PtHg [P4/mmm], (110) surface, 12.6 Å film
functional: r2SCAN
mean distance to the nearest neighbour: 2.827 Å
distance between the film's outermost nuclei: 11.15 Å
shortest distance between two atoms: 2.732 Å